Q: What does GGA-PBEsol give for Mo3MnInSnC2 (P3m1) (2 + 2 superlattice)?
A: The formation energy is -0.07 eV per atom.

Q: What does r²SCAN give for MoVB3 (C2/m) (2 + 2 superlattice)?
A: The formation energy is -0.63 eV per atom.

Task: estimate the HSE result for Bi2NbTaTi2 (P4mm) (1 + 1 superlattice) (remark: doubtful: the average over energy may be far from the value at the Fermi level itself, and can even change the other way).
Answer: density of states within about 0.4 eV of the Fermi level 0.428 states/eV per atom

Q: What does GGA-PBEsol give for Pd5Ta (C2/m)?
A: The density of states within about 0.4 eV of the Fermi level is 0.558 states/eV per atom.

Q: What does rev-vdW-DF2 give for RhNiY2 (Pmma) (1 + 1 superlattice)?
A: The calculated band gap is 0.00 eV.

Q: What does GGA-PBEsol give for WMoSn2O8 (Pmm2) (2 + 2 superlattice)?
A: The formation energy is -1.77 eV per atom.

Q: What does GGA-PBEsol give for CdMnCs2Br6 (P-3m1) (1 + 1 superlattice) (remark: doubtful)?
A: The hole mass (harmonic mean over directions) is 1.622 m_e.

Task: estimate the r2SCAN+D3(BJ) result for a nanosheet of AlGaSeS (two layers, parallel, Se over S) (remark: doubtful).
Answer: ionization potential 5.13 eV

Q: What does HSE give for SnInSrH (P3m1)?
A: The calculated band gap is 0.85 eV.

Q: What does HSE give for NiCoPtIr3 (Pm) (1 + 1 superlattice)?
A: The density of states within about 0.4 eV of the Fermi level is 0.593 states/eV per atom.

Task: estimate the vdW-DF-cx result for Ni3Ir2 (I4/mmm) (remark: doubtful: it includes the strain energy of another functional's geometry).
Answer: formation energy 0.05 eV per atom

Task: estimate the r²SCAN result for In2Cu2Au2NiCo (P-4m2) (1 + 1 superlattice) (remark: not the ground state).
Answer: density of states within about 0.4 eV of the Fermi level 0.378 states/eV per atom, spin polarisation near the Fermi level -8.35 % and largest spin moment on one atom 1.847 μB

Task: estimate the LAK result for Ag2Sb2TeSe (Pmc21) (1 + 1 superlattice) (remark: doubtful: it includes the strain energy of another functional's geometry).
Answer: formation energy -0.14 eV per atom

Q: What does MACE-MPA-0 (machine-learned potential) give for TiW2N (P4/nmm)?
A: The volume is 12.9 Å³ per atom.

Task: estimate the GGA-PBEsol result for Ni2FeV (P4/mmm) (remark: doubtful).
Answer: formation energy -0.21 eV per atom

Task: estimate the SevenNet-0+D3(BJ) (machine-learned potential) result for CuBSeS (I212121) (1 + 1 superlattice).
Answer: volume 15.1 Å³ per atom

Task: estimate the r2SCAN-L result for BiCu2Ca2Sb (P-4m2) (1 + 1 superlattice).
Answer: volume 23.8 Å³ per atom

When InAs (F-43m) is measured, the Young's modulus is 74 GPa. When InAs (zincblende, F-43m) is measured, the shear modulus is 31.4 GPa (isotropic polycrystal average).
Task: estimate the GGA-PBEsol result for wurtzite InAs (P63mc).
Answer: shear modulus (Hill average) 25.57 GPa, Young's modulus (Hill average) 66.48 GPa, elastic constant C11 92.38 GPa, elastic constant C12 41.70 GPa, elastic constant C13 30.68 GPa and elastic constant C33 108.0 GPa

As measured, TiO2 (P42/mnm) has a refractive index of 2.76 (rutile, average).
Task: estimate the r²SCAN result for rutile (TiO2) (remark: doubtful: two programs disagree under PBEsol).
Answer: reflectance at 589 nm 23.80 %, refractive index at 589 nm 2.905 and extinction coefficient at 193 nm 1.096

Q: What does PET-OMAD-S (machine-learned potential) give for Ag8InSbBi2 (P-4m2) (2 + 2 superlattice)?
A: The volume is 20.3 Å³ per atom.

Q: What does r²SCAN give for CdZnMg2SSe3 (Cm) (1 + 1 superlattice)?
A: The volume is 25.0 Å³ per atom.

Task: estimate the B3PW91 result for GaAlAg2O4 (R-3m) (1 + 1 superlattice).
Answer: calculated band gap 2.76 eV

Q: What does HSE give for MgCdHg2Se4 (Pmm2)?
A: The volume is 28.6 Å³ per atom.

Q: What does r²SCAN give for Zn2SeS (P-4m2) (3 + 3 superlattice)?
A: The mean electron effective mass is 0.16 electron masses.